Simulation summary

crystal	space group	system	theory	remark	result
rock-salt MgO with 4 Be for Mg in 16 formula units	-	one quasi-random cell, (111) film at -2% biaxial strain, space group P1, pseudocubic axes a ≤ b ≤ c	LDA	not checked against measurements; for one orientation of the dopants	cell parameter a 4.055 Å; lattice constant b 4.067 Å; unit cell parameter c 4.142 Å; cell volume per formula unit 17.06 Å³; largest absolute difference between a cell angle and 90° 2.1 °
the aqueous cleavage of the Si-O bond of Si(OH)3-OGe(OH)3 (a cluster model of SiGe's oxide) by F⁻	-	3 further explicit waters, etchant at 1 mol/L, associative path	ωB97M-V/SMD//B3LYP-D4	this method missed its lab check; the change with temperature is unreliable	Gibbs energy of activation at 80 °C taken as the largest increase from the reactants or any preceding minimum 64.1 kJ/mol; log10 of the per-bond transition state theory rate in s⁻¹ at 80 °C in 1 M etchant 3.4
4H-SiC	P63mc	C on Si's site next to a vacancy of Si, 4H polytype, charge -2, spin 1, on the hexagonal site of Si and the quasi-cubic site of Si, about C1 symmetry, nucleus: C with 3 Si at 1.82 to 1.83 Å, 3.42 Å from the atom with the most spin	r²SCAN on HSE06 geometries	-	site spin magnetisation (Voronoi-cell integration) 0.558 electrons
clean Ge(001)-2x1	-	reaction P (second layer) + Ge (top layer) → P (top layer) + Ge (second layer) (direct exchange between the top two layers; the two bonded atoms swap places directly, with no adatom or vacancy to help), lateral cell area of 2.56 nm²	r²SCAN+rVV10	not checked against measurements; its electronic state is in doubt	activation energy referenced to an intermediate 1.54 eV; barrier for the reverse reaction 1.73 eV; energetic span δE, max(Ej − Ei) with state j after state i 1.54 eV
pristine tungsten (100) surface	-	one impact of a neutral 15 eV He atom, normal incidence, impact parameters 0.46 Å to top-layer W and 1.80 Å to W at depth 1.5 Å, slab at 0 K, depth measured from the topmost host atom, positive inward	r²SCAN molecular dynamics	one trajectory, not a mean	instantaneous depth of the bombarding particle 14.8 fs into the trajectory -1.39 Å; instantaneous depth of the bombarding particle 17.3 fs into the trajectory -1.80 Å; instantaneous depth of the bombarding particle 19.9 fs into the trajectory -2.21 Å; instantaneous depth of the bombarding particle 22.4 fs into the trajectory -2.63 Å; instantaneous depth of the bombarding particle 27.4 fs into the trajectory -3.48 Å; instantaneous depth of the bombarding particle 29.8 fs into the trajectory -3.90 Å
interstitial H near the SiO2/Si0.75Ge0.25(001) interface, with the Si0.75Ge0.25 strained to Si	-	d = 3.9 Å from interface 2 into Si0.75Ge0.25, q = +1: 2 Si neighbours, q = -1: 1 Si neighbours	HSE	one site in one model; a metastable level; this method missed its lab check	0/-1 CTL referenced to the VBM of amorphous SiO2 4.78 eV; trap level (0/-1) below EC of a-SiO2 2.69 eV
RuH(PF3)3 adsorbed on Al-terminated RuAl(100)	-	-	rev-vdW-DF2	this method missed its lab check	ΔE_form (ref. Ru(s), HF(g), PH3(g), H2(g)) -8.19 eV
wurtzite Al0.67Sc0.33N doped with 16.7% Gd on the cation sites	-	no applied stress, one SQS realization with cell contents Al24Sc16Gd8N48	r²SCAN+rVV10	-	Q_Bader(Al), mean 2.48 e; Q_Bader(Sc), mean 1.88 e; Q_Bader(Gd), mean 1.86 e; Q_Bader(N), mean -2.18 e
the gas-phase ligand exchange Rh(CH2CHCHCH2)Cp + Al(CH3)3 → Rh(CH2CHCHCH2)(CH3) + Al(CH3)2Cp	-	-	CCSD(T)//ωB97X-D3(BJ)	not checked against measurements	ΔH_rxn at 298 K 209.3 kJ/mol
hydroxylated monoclinic ZrO2(-111) facet bearing 4.5 bridging OH groups per square nanometer	-	reaction O-H* + HfCp(NMe2)3 → O-Hf(C5H5)(NMe2)2* + HNMe2 (HfCp(NMe2)3 = (cyclopentadienyl)tris(dimethylamido)hafnium), supercell area 1.33 nm², p_gas = 10 Pa	transition-state theory on ωB97M-V//r²SCAN+rVV10	r2SCAN+rVV10 missed its lab check on sticking probabilities; a lower, reacted state exists; includes a rearrangement of the surface	Arrhenius activation energy of the reaction from the adsorbed state at 250 °C 0.12 eV; log10(k/s⁻¹) from the adsorbed state at 250 °C 12.0
β-Si3N4(0001) with 6.0 NH2 and 6.0 NH per nm², after replacing 4.0 NH2 per nm² by F	-	reaction NH2(surface) + HF(g) → F(surface) + NH3(g), 1.50 nm² cell	RPBE//r²SCAN+rVV10	not checked against measurements	mean reaction energy between zero coverage and this coverage -1.14 eV; interval-averaged reaction energy (coverage from 2.0/nm² to the current coverage) -1.09 eV
wurtzite GaN with B on 8.33% of the cation sites	-	(0001) film at +2% biaxial strain, one quasi-random Ga44B4N48 cell, uniform polarization reversal through the layered hexagonal structure	r²SCAN	the same calculation in r2SCAN+rVV10 missed its lab check; real films switch at far lower fields	Ec (intrinsic, max. path slope, forward) 35.8 MV/cm; intrinsic coercive field from the maximum slope of the switching path, backward 35.8 MV/cm